Simulation summary

α-cristobalite SiO2(101) with 4.9 NH2 per nm², etch step (*O)3Si(NH2) + HF(g) + H2O(g) → (*O)2SiF(NH2) + *OH + H2O(g) (HF breaking the Si-O back bond, with H2O as the proton's relay), 1.63 nm² cell by RPBE//r2SCAN+rVV10 (remark: r2SCAN+rVV10 missed its lab check on barriers; a lower path may exist; the surface is metastable, as it has a lower form) => E(TS) − E(adsorbed reactants) 1.72 eV, ETS (relative to separated reactants) 0.98 eV, activation energy of the reverse reaction starting from the adsorbed products 0.15 eV